Computed values

PET-OMat-S (machine-learned potential) gives MoRePAs3 (Cm, monoclinic) a B0 of 138 GPa. r2SCAN predicts that Zr3SiP (Cmcm) has a B0 of 126 GPa. MACE-MPA-0 (machine-learned potential) predicts that NbCr2B4 (niobium chromium boride) (Immm, orthorhombic) has a B0 of 300 GPa. LDA predicts that NiHf (Pm-3m) (on the lattice of NiTi) has a B0 of 334 GPa. r2SCAN gives YIn3AlN5 (yttrium indium aluminum nitride) (R3m, rhombohedral) a B0 of 141 GPa. PBEsol gives B2 AlRe a B0 of 236 GPa. PET-OMat-S (machine-learned potential) predicts that Ti2CoRuGe2 (titanium cobalt ruthenium germanide) (Pmc21, orthorhombic) has a B0 of 162 GPa. LDA predicts that Tl2LiMnH6 (P-3m1) has a B0 of 26 GPa. PBEsol predicts that C3H9Br2ITe (C2/c) has a B0 of 4 GPa. r2SCAN gives Y2Zn2Cd intermetallic (P4/mbm, tetragonal) (same cell size and shape as Y2Zn2In) a B0 of 66 GPa. PET-OMAD-S (machine-learned potential) gives ordered Sn0.5Ge0.5S (R-3m, rhombohedral) a B0 of 63 GPa. PBEsol gives ordered Ga0.5Al0.5P0.5Sb0.5 (Pmc21, orthorhombic) (same cell size and shape as GaAlAsSb) a B0 of 50 GPa.